Calculated properties

| Crystal | Space group | Theory | Result |
|---|---|---|---|
| Y2CoSn3 | Cm | DFT (r2SCAN) | Y 4d partial density of states at the Fermi level per eV per Y atom 0.59; Co 3d partial density of states at the Fermi level per eV per Co atom 0.84; Sn 5s partial density of states at the Fermi level per eV per Sn atom 0.032; Sn 5p partial density of states at the Fermi level per eV per Sn atom 0.24 |
| Co2(OH)3Br | C2/m | hybrid DFT (HSE06) | calculated band gap Eg 4.30 eV |
| TeOF2 | P21 | r2SCAN+rVV10 | C44 30.4 GPa; C55 11.7 GPa; C66 44.2 GPa; C15 5.2 GPa; C25 -5.2 GPa; C35 6.8 GPa |
| C6H5AlO6P2 | P21/c | r2SCAN+rVV10 | valence-band separation Ev1 − Ev2 0.00 eV |